{"compound": "CH3 adsorbed on Si-terminated IrSi(011) (axes b < a < c)", "method": "optB88-vdW//rev-vdW-DF2", "remark": "the same calculation in rev-vdW-DF2 missed its lab check on binding energies", "ΔG_ads (harmonic approximation, 200 °C, 10 Pa) [eV]": -1.42, "ΔG_ads (harmonic approximation, 300 °C, 10 Pa) [eV]": -1.19, "ΔG_ads (harmonic approximation, 400 °C, 10 Pa) [eV]": -0.96}
{"compound": "CH3NCH2 on N-terminated ε-TaN(10-11)", "method": "RPBE//rev-vdW-DF2", "remark": "the same calculation in rev-vdW-DF2 missed its lab check on binding energies", "ΔG_ads (harmonic approximation, 200 °C, 10 Pa) [eV]": -0.81, "ΔG_ads (harmonic approximation, 300 °C, 10 Pa) [eV]": -0.54, "ΔG_ads (harmonic approximation, 400 °C, 10 Pa) [eV]": -0.27}
{"compound": "CF2CCHCCF adsorbed on Al-terminated θ-CuAl2(001)", "method": "RPBE//rev-vdW-DF2", "remark": "the same calculation in rev-vdW-DF2 missed its lab check on binding energies", "ΔG_ads (harmonic approximation, 200 °C, 10 Pa) [eV]": -1.79, "ΔG_ads (harmonic approximation, 300 °C, 10 Pa) [eV]": -1.46, "ΔG_ads (harmonic approximation, 400 °C, 10 Pa) [eV]": -1.14}
{"compound": "HCl adsorbed on Si-terminated CoSi2(111)", "method": "rev-vdW-DF2", "remark": "this method missed its lab check on binding energies", "ΔG_ads (harmonic approximation, 200 °C, 10 Pa) [eV]": 0.73, "ΔG_ads (harmonic approximation, 300 °C, 10 Pa) [eV]": 0.93, "ΔG_ads (harmonic approximation, 400 °C, 10 Pa) [eV]": 1.12}
{"compound": "CH3NHCHCH2/Ni(111)", "method": "optB88-vdW//rev-vdW-DF2", "remark": "the same calculation in rev-vdW-DF2 missed its lab check on binding energies", "ΔG_ads (harmonic approximation, 200 °C, 10 Pa) [eV]": -0.15, "ΔG_ads (harmonic approximation, 300 °C, 10 Pa) [eV]": 0.13, "ΔG_ads (harmonic approximation, 400 °C, 10 Pa) [eV]": 0.41}
{"compound": "SiH3N(CH3)2 on Si-terminated NbSi2(10-12)", "method": "optB88-vdW//rev-vdW-DF2", "remark": "the same calculation in rev-vdW-DF2 missed its lab check on binding energies; some starts fell apart, so it may be short-lived", "ΔG_ads (harmonic approximation, 200 °C, 10 Pa) [eV]": -0.07, "ΔG_ads (harmonic approximation, 300 °C, 10 Pa) [eV]": 0.23, "ΔG_ads (harmonic approximation, 400 °C, 10 Pa) [eV]": 0.53}
{"compound": "cod adsorbed on Ru(0001)", "system": "cod: 1,5-cyclooctadiene", "method": "r2SCAN+rVV10//rev-vdW-DF2", "remark": "the same calculation in rev-vdW-DF2 missed its lab check on binding energies", "ΔG_ads (harmonic approximation, 200 °C, 10 Pa) [eV]": -1.54, "ΔG_ads (harmonic approximation, 300 °C, 10 Pa) [eV]": -1.23, "ΔG_ads (harmonic approximation, 400 °C, 10 Pa) [eV]": -0.93}
{"compound": "BH2N(CH3)2/Mo(321)", "method": "optB88-vdW//rev-vdW-DF2", "remark": "the same calculation in rev-vdW-DF2 missed its lab check on binding energies", "ΔG_ads (harmonic approximation, 200 °C, 10 Pa) [eV]": -0.92, "ΔG_ads (harmonic approximation, 300 °C, 10 Pa) [eV]": -0.65, "ΔG_ads (harmonic approximation, 400 °C, 10 Pa) [eV]": -0.37}
{"compound": "EtCpH on Ir(211)", "system": "EtCpH: 1-ethylcyclopentadiene", "method": "RPBE//rev-vdW-DF2", "remark": "the same calculation in rev-vdW-DF2 missed its lab check on binding energies", "ΔG_ads (harmonic approximation, 200 °C, 10 Pa) [eV]": -0.42, "ΔG_ads (harmonic approximation, 300 °C, 10 Pa) [eV]": -0.12, "ΔG_ads (harmonic approximation, 400 °C, 10 Pa) [eV]": 0.18}
{"compound": "CH3NCH2 adsorbed on the Hf/N-terminated HfN(100) surface", "method": "r2SCAN+rVV10//rev-vdW-DF2", "remark": "the same calculation in rev-vdW-DF2 missed its lab check on binding energies; the program warned about an electronic state", "ΔG_ads (harmonic approximation, 200 °C, 10 Pa) [eV]": -1.18, "ΔG_ads (harmonic approximation, 300 °C, 10 Pa) [eV]": -0.93, "ΔG_ads (harmonic approximation, 400 °C, 10 Pa) [eV]": -0.67}
{"compound": "AlHI2/Cu(111)", "method": "optB88-vdW//rev-vdW-DF2", "remark": "the same calculation in rev-vdW-DF2 missed its lab check on binding energies", "ΔG_ads (harmonic approximation, 200 °C, 10 Pa) [eV]": -0.87, "ΔG_ads (harmonic approximation, 300 °C, 10 Pa) [eV]": -0.61, "ΔG_ads (harmonic approximation, 400 °C, 10 Pa) [eV]": -0.36}
{"compound": "HCN adsorbed on Si-terminated TaSi2(10-12)", "method": "optB88-vdW//rev-vdW-DF2", "remark": "the same calculation in rev-vdW-DF2 missed its lab check on binding energies", "ΔG_ads (harmonic approximation, 200 °C, 10 Pa) [eV]": -0.72, "ΔG_ads (harmonic approximation, 300 °C, 10 Pa) [eV]": -0.45, "ΔG_ads (harmonic approximation, 400 °C, 10 Pa) [eV]": -0.18}
{"compound": "HI adsorbed on the Al/Ni-terminated NiAl(110) surface", "method": "rev-vdW-DF2", "remark": "this method missed its lab check on binding energies; some starts fell apart, so it may be short-lived", "ΔG_ads (harmonic approximation, 200 °C, 10 Pa) [eV]": 0.59, "ΔG_ads (harmonic approximation, 300 °C, 10 Pa) [eV]": 0.80, "ΔG_ads (harmonic approximation, 400 °C, 10 Pa) [eV]": 0.99}
{"compound": "atomic F adsorbed on Si/Ti-terminated C54-TiSi2(131) (axes a < b < c)", "method": "rev-vdW-DF2", "remark": "this method missed its lab check on binding energies", "ΔG_ads (harmonic approximation, 200 °C, 10 Pa) [eV]": -4.89, "ΔG_ads (harmonic approximation, 300 °C, 10 Pa) [eV]": -4.69, "ΔG_ads (harmonic approximation, 400 °C, 10 Pa) [eV]": -4.48}
{"compound": "HN(CH3)2 adsorbed on the Mo/N-terminated (001) surface of β-Mo2N", "method": "RPBE//rev-vdW-DF2", "remark": "the same calculation in rev-vdW-DF2 missed its lab check on binding energies", "ΔG_ads (harmonic approximation, 200 °C, 10 Pa) [eV]": 0.77, "ΔG_ads (harmonic approximation, 300 °C, 10 Pa) [eV]": 1.03, "ΔG_ads (harmonic approximation, 400 °C, 10 Pa) [eV]": 1.28}
{"compound": "Al(CH3O)(CH3)2 on Al-terminated Al3Ta(110)", "method": "r2SCAN+rVV10//rev-vdW-DF2", "remark": "the same calculation in rev-vdW-DF2 missed its lab check on binding energies", "ΔG_ads (harmonic approximation, 200 °C, 10 Pa) [eV]": -0.77, "ΔG_ads (harmonic approximation, 300 °C, 10 Pa) [eV]": -0.48, "ΔG_ads (harmonic approximation, 400 °C, 10 Pa) [eV]": -0.18}
{"compound": "SiF2I2 adsorption on Si-terminated MnP-type RhSi(011), axes ordered b < a < c", "method": "rev-vdW-DF2", "remark": "this method missed its lab check on binding energies", "ΔG_ads (harmonic approximation, 200 °C, 10 Pa) [eV]": 0.61, "ΔG_ads (harmonic approximation, 300 °C, 10 Pa) [eV]": 0.86, "ΔG_ads (harmonic approximation, 400 °C, 10 Pa) [eV]": 1.12}
{"compound": "adsorbed SiF3CH3 on the Si-terminated (011) facet of PtSi (axes chosen so that b < a < c)", "method": "r2SCAN+rVV10//rev-vdW-DF2", "remark": "the same calculation in rev-vdW-DF2 missed its lab check on binding energies", "ΔG_ads (harmonic approximation, 200 °C, 10 Pa) [eV]": 0.79, "ΔG_ads (harmonic approximation, 300 °C, 10 Pa) [eV]": 1.01, "ΔG_ads (harmonic approximation, 400 °C, 10 Pa) [eV]": 1.23}
{"compound": "AlH2(N(CH3)2) adsorbed on Al-terminated RuAl(100)", "method": "optB88-vdW//rev-vdW-DF2", "remark": "the same calculation in rev-vdW-DF2 missed its lab check on binding energies", "ΔG_ads (harmonic approximation, 200 °C, 10 Pa) [eV]": -1.29, "ΔG_ads (harmonic approximation, 300 °C, 10 Pa) [eV]": -1.00, "ΔG_ads (harmonic approximation, 400 °C, 10 Pa) [eV]": -0.72}
{"compound": "Al(CH3)2Cl/W(110)", "method": "r2SCAN+rVV10//rev-vdW-DF2", "remark": "the same calculation in rev-vdW-DF2 missed its lab check on binding energies; some starts fell apart, so it may be short-lived", "ΔG_ads (harmonic approximation, 200 °C, 10 Pa) [eV]": -1.03, "ΔG_ads (harmonic approximation, 300 °C, 10 Pa) [eV]": -0.76, "ΔG_ads (harmonic approximation, 400 °C, 10 Pa) [eV]": -0.48}
{"compound": "chd adsorbed on Al-terminated Al3Ti(110)", "system": "chd: 1,3-cyclohexadiene", "method": "rev-vdW-DF2", "remark": "this method missed its lab check on binding energies", "ΔG_ads (harmonic approximation, 200 °C, 10 Pa) [eV]": 0.46, "ΔG_ads (harmonic approximation, 300 °C, 10 Pa) [eV]": 0.72, "ΔG_ads (harmonic approximation, 400 °C, 10 Pa) [eV]": 0.97}
{"compound": "RuCl3 adsorbed on CsCl-type RuSi(110) with Ru/Si termination", "method": "rev-vdW-DF2", "remark": "this method missed its lab check on binding energies", "ΔG_ads (harmonic approximation, 200 °C, 10 Pa) [eV]": -2.83, "ΔG_ads (harmonic approximation, 300 °C, 10 Pa) [eV]": -2.52, "ΔG_ads (harmonic approximation, 400 °C, 10 Pa) [eV]": -2.21}
{"compound": "Al(C2H5)F2 adsorbed on the Al/Ir-terminated IrAl(110) surface", "method": "RPBE//rev-vdW-DF2", "remark": "the same calculation in rev-vdW-DF2 missed its lab check on binding energies", "ΔG_ads (harmonic approximation, 200 °C, 10 Pa) [eV]": 0.13, "ΔG_ads (harmonic approximation, 300 °C, 10 Pa) [eV]": 0.42, "ΔG_ads (harmonic approximation, 400 °C, 10 Pa) [eV]": 0.70}
{"compound": "SiF3N(CH3)2 bound to the Si-terminated (210) face of HfSi (unit cell with b < c < a)", "method": "rev-vdW-DF2", "remark": "this method missed its lab check on binding energies", "ΔG_ads (harmonic approximation, 200 °C, 10 Pa) [eV]": 0.49, "ΔG_ads (harmonic approximation, 300 °C, 10 Pa) [eV]": 0.77, "ΔG_ads (harmonic approximation, 400 °C, 10 Pa) [eV]": 1.05}